First-principles data

With r²SCAN, we obtain for hexagonal ThPd₂H₂ in P6/mmm an E_f of -0.56 eV per atom.

With GGA-PBE, we obtain for SnSiO4 in P2 an E_f of -2.04 eV per atom.

With PET-OMAD-S+D3(BJ) (machine-learned potential), we obtain for B3 magnesium telluride an E_f of -0.76 eV per atom. In experiments on MgTe (wurtzite, P63mc), the formation enthalpy is -209.2 kJ/mol (298 K).

Calculations on a free-standing 2D crystal of monoclinic ordered WS₀.₅Se₁.₅ in C2/m (1 layer) with LDA (remark: doubtful: it includes the strain energy of another functional's geometry) yield an E_f of -0.67 eV per atom.

Calculations on hexagonal VMnAlC in P6̄m2 with PET-OMat-S (machine-learned potential) yield an E_f of -0.39 eV per atom.

With MACE-MPA-0 (machine-learned potential), we obtain for trigonal NaCu₄S₃O in P3m1 an E_f of -0.42 eV per atom.

Calculations on a sheet of Bi2Sb2Se3Te3 in Pm (1 layer) with MACE-MPA-0+D3(BJ) (machine-learned potential) yield an E_f of -0.19 eV per atom.

With GGA-PBE, we obtain for Ca2Ir2SO5 in Cm an E_f of -1.47 eV per atom.

Calculations on monoclinic W₃S₄Se₂ in Cm with optB88-vdW yield an E_f of -0.89 eV per atom.

With GGA-PBE, we obtain for monoclinic ordered PdTe₀.₅Se₁.₅ in P2₁ an E_f of -0.28 eV per atom.

With GGA-PBEsol, we obtain for insizwaite (platinum dibismuthide) an E_f of -0.26 eV per atom.

With GGA-PBE, we obtain for monoclinic HfZrNiP in P2₁/m an E_f of -1.00 eV per atom.

Calculations on cubic SrF2 in Fm-3m with r²SCAN yield an E_f of -4.26 eV per atom. Measurements on SrF2 (Fm-3m) find a formation enthalpy of -1216.3 kJ/mol (298 K).

With r²SCAN+D3(BJ), we obtain for strontium carbide-I an E_f of -0.19 eV per atom. Experiment gives SrC2 (I4/mmm) a formation enthalpy of -18 kcal/mol, or -0.26 eV/atom (298 K).

Calculations on orthorhombic PdPtGe₂ in Pmn2₁ with GGA-PBEsol yield an E_f of -0.53 eV per atom.

With LDA, we obtain for monoclinic SnPtS₄ in C2/m (remark: doubtful: it includes the strain energy of another functional's geometry) an E_f of -0.54 eV per atom.

Calculations on rhombohedral InBP₂ in R3m with GGA-PBE yield an E_f of 0.14 eV per atom.

Calculations on AgGaSbCl in R3m with GGA-PBE yield an E_f of -0.32 eV per atom.

Calculations on BiSeBr in Pnma with GGA-PBEsol yield an E_f of -0.61 eV per atom.

With MACE-MPA-0+D3(BJ) (machine-learned potential), we obtain for anatase hafnium oxide an E_f of -3.76 eV per atom. Experimentally, HfO2 (phase not stated) has a formation enthalpy of -1140 kJ/mol (298 K).

With GGA-PBE, we obtain for tetragonal RhCuAl₄ in I422 an E_f of -0.43 eV per atom.

Calculations on rhombohedral CaHfO₂F₂ in R3m with SevenNet-l3i5 (machine-learned potential) yield an E_f of -3.55 eV per atom.

Calculations on hexagonal NaSrP in P6̄2m with GGA-PBEsol (remark: doubtful: it includes the strain energy of another functional's geometry) yield an E_f of -0.81 eV per atom.

Calculations on monoclinic GeSiN₂O in Cc with GGA-PBE yield an E_f of -1.08 eV per atom.

Calculations on cubic Zr₃Cd in Pm3̄m with GGA-PBEsol yield an E_f of -0.12 eV per atom.

Calculations on a free-standing 2D crystal of orthorhombic Ge₂PBr in Pmn2₁ (1 layer) with GGA-PBE (remark: doubtful: it includes the strain energy of another functional's geometry) yield an E_f of -0.23 eV per atom.

Calculations on orthorhombic Ni₃Zn₃Ge₂ in Pmm2 with SevenNet-l3i5 (machine-learned potential) yield an E_f of -0.14 eV per atom.

Calculations on rhombohedral HfZrNi₂Sn₂ in R3m with PET-OMat-S (machine-learned potential) yield an E_f of -0.66 eV per atom.

Calculations on tetragonal Cs₂PbCdBr₆ in P4/mmm with TPSS (remark: doubtful: it includes the strain energy of another functional's geometry) yield an E_f of -1.36 eV per atom.

With GGA-PBEsol, we obtain for wolframite-type scandium tantalate (remark: doubtful: it includes the strain energy of another functional's geometry) an E_f of -3.27 eV per atom.

With GGA-PBE, we obtain for rhombohedral B₆P (boron subphosphide) in R3̄m an E_f of -0.30 eV per atom. Measurements on B6P (R-3m) find a formation enthalpy of -129.7 kJ/mol (298 K, from white phosphorus; uncertainty up to 25 kcal/mol; assumed Debye temperature used, vapour equilibrium).

With r²SCAN, we obtain for rhombohedral MgSnAs₂ in R3m (remark: doubtful: it includes the strain energy of another functional's geometry) an E_f of -0.36 eV per atom.